| formula | symmetry | method | remark | energy of the first plasmon for the polarisation of highest conductivity or averaged over polarisations [eV] |
|---|---|---|---|---|
| PtTe3 | R-3m | r2SCAN+rVV10, for the best-conducting or the mean polarisation | above a zero of ε1 at 6.61 eV that is too damped to count | 18.62 |
| Sr3Sc4O8 | R-3m | r2SCAN, for the best-conducting or the mean polarisation | - | 2.04 |
| Li19Cu2Zn3Si8 | P-6m2 | r2SCAN, for the best-conducting or the mean polarisation | above a zero of ε1 at 1.80 eV that is too damped to count | 13.83 |
| PtAl3O6H2 | P-3m1 | r2SCAN, for the best-conducting or the mean polarisation | above a zero of ε1 at 1.90 eV that is too damped to count | 4.14 |
| CdIn | I41/a | r2SCAN, for the best-conducting or the mean polarisation | - | 9.67 |
| Sr3La2Bi2Sc2O7 | I4/mmm | r2SCAN, for the best-conducting or the mean polarisation | - | 1.96 |
| Li3Zr3Se4S2 | Fddd | r2SCAN, for the best-conducting or the mean polarisation | above a zero of ε1 at 1.63 eV that is too damped to count | 19.05 |
| Ca2LaIr | Pnma | r2SCAN, for the best-conducting or the mean polarisation | above a zero of ε1 at 0.15 eV that is too damped to count | 11.32 |
| MgZrNi4 | F-43m | r2SCAN, for the best-conducting or the mean polarisation | above a zero of ε1 at 0.28 eV that is too damped to count | 8.56 |
| Nb3Mo2ReAl2 | C2 | r2SCAN, for the best-conducting or the mean polarisation | above a zero of ε1 at 0.21 eV that is too damped to count | 20.62 |
| Ba3Bi4O12 | Im-3m | r2SCAN, for the best-conducting or the mean polarisation | - | 1.65 |
| La8BiSe7 | Fm-3m | r2SCAN, for the best-conducting or the mean polarisation | above a zero of ε1 at 1.81 eV that is too damped to count | 11.14 |
| LaZnO | R-3m | r2SCAN, for the best-conducting or the mean polarisation | above a zero of ε1 at 3.40 eV that is too damped to count | 12.72 |
| SrCa2LaIr | P4/mmm | r2SCAN, for the best-conducting or the mean polarisation | above a zero of ε1 at 0.59 eV that is too damped to count | 9.87 |
| HfSn3S6 | R3m | r2SCAN+rVV10, for the best-conducting or the mean polarisation | above a zero of ε1 at 1.06 eV that is too damped to count | 18.37 |
| Ca7ZrIrZn | P4/nmm | r2SCAN, for the best-conducting or the mean polarisation | above a zero of ε1 at 3.13 eV that is too damped to count | 9.97 |